First-principles data

Compound, Symmetry, Case, Functional, Remark, Result, expt.
TaC (tantalum(IV) carbide), -, "(110) slab, thickness ≈ 8 Å, Ti substituted for the outermost Ta", PBEsol, -, electron work function 3.7 eV, -
ordered HgAl0.5In1.5Se4, "C2, #5", -, PW91, -, m_e* 0.11 mₑ, -
ordered GaAs0.2Sb0.8 (100), "I-4m2, #119", t_film = 8.7 Å, PBE, -, γ_surf 0.5 J m-2, -
TiNbO4, "P21/c, #14", -, MACE-MPA-0 (machine-learned potential), without LO-TO splitting, highest Γ-point phonon frequency 575 cm-1, -
Ni2MnGa (100), "I4/mmm, #139", t_film = 7.5 Å, vdW-DF-C09, doubtful: it includes the strain energy of another functional's geometry, γ_surf 2.5 J m-2, -
Co (cobalt metal), -, "(001) slab, thickness ≈ 14 Å, Rh substituted for the outermost Co", PBE, -, electron work function 5.0 eV, -
ordered Ge1.5Si1.5N4, "P31c, #159", "Al-on-Ge substitution (AlGe), on 1 of 6 sublattice sites", PBEsol, doubtful, M_tot per cell 0.499 μB; maximum atom-resolved spin moment 0.140 μB, -
Mg2SnZn3S3Se3, P31m, "Sb substituting for Se, 1 in 9", r2SCAN, -, maximum atom-resolved spin moment 0.162 μB, -
zinc-blende cadmium(II) selenide, -, -, r2SCAN, -, calculated largest eigenvalue gap in the neighborhood of the Fermi level 0.947 eV; calculated E_gap (HOMO-LUMO) 0.947 eV, "band gap 1.7 eV (zincblende, 300 K)"
HfSi4C5, "I-4, #82", "neutral C monovacancy (VC) (next to 4 Si), 40-atom simulation cell", PBEsol, -, calculated largest eigenvalue gap in the neighborhood of the Fermi level 0.976 eV; calculated E_gap (HOMO-LUMO) 0.000 eV, -
cubic indium mononitride, -, "S-on-N substitution (SN), on 1 of 16 sublattice sites", PET-MAD-S 1.6 (machine-learned potential), -, substitution energy -1.2 eV, -
Sc2CSe, "R3m, #160", "neutral Sc monovacancy (VSc) (3-fold site), 28-atom simulation cell", PBE, "doubtful: the moment doesn't fit the electron count, so bands are partly filled on this k-mesh", M_tot per cell 0.735 μB; maximum atom-resolved spin moment 0.061 μB, -
MnNbO4, I-4m2, "(100) surface, 7.9 Å film", PET-OMat-S (machine-learned potential), -, γ_surf 0.4 J m-2, -
ordered MgSn0.5Si0.5N2, "I-4, #82", "neutral Mg monovacancy (VMg) (site 2 of 2), 40-atom supercell, referenced to the pure elements", PBE, -, E_f 5.8 eV, -
Al3Sb2As, P3m1, "(11-20) surface, 8.6 Å film", PBE, -, ionization energy 5.0 eV, -
stishovite (silicon(IV) oxide), -, -, r2SCAN, -, m_e* 0.44 mₑ, "SiO2 (amorphous): electron mass 0.5 m_e (film, tunnelling effective mass, thermally grown thin oxide, Fowler-Nordheim tunnelling)"
Ca6Ge2SO, "Fm-3m, #225", -, LDA, -, maximum phonon frequency at Γ (simulation cell) 395.0 cm-1, -
ordered Cs0.5Rb0.5NiCl3, "P-6m2, #187", "neutral F in an interstitial position (F_i), 30-atom supercell, referenced to the pure elements", PBE, -, E_f -0.8 eV, -
NbMo2, P-3m1, under +2.4% of biaxial strain in the (0001) plane ({111} on the underlying cubic axes), revTPSS, -, electronic DOS in a window of about ±0.4 eV centered on the Fermi energy 0.575 states/eV per atom, -
wurtzite AlP, P63mc, "(10-10) surface, 6.7 Å film", HSE06, -, calculated VBM–CBM gap 2.6 eV, "bulk AlP (F-43m): band gap 2.45 eV (300 K, indirect)"
gamma-lithium aluminium oxide, -, "neutral Al self-interstitial (Al_i), 32-atom supercell, referenced to the pure elements", MACE-MPA-0 (machine-learned potential), -, E_f 4.3 eV, -
ordered SnS1.5Se0.5, "Pmc21, #26", "Bi-on-Se substitution (BiSe), on 1 of 4 sublattice sites", r2SCAN, doubtful: it includes the strain energy of another functional's geometry, substitution energy 1.9 eV, -
B2 ScAg, -, "Ta-on-Sc substitution (TaSc), on 1 of 16 sublattice sites", r2SCAN, -, unit-cell edge length a 3.410 angstrom; average distance from the dopant site to its 8 nearest neighbors 2.892 angstrom; ΔV/V (per-atom volumes) -0.826 %, -
wurtzite gallium mononitride, -, "neutral N self-interstitial (N_i), 36-atom simulation cell", PBEsol, -, max. displacement of host atoms 0.760 angstrom, -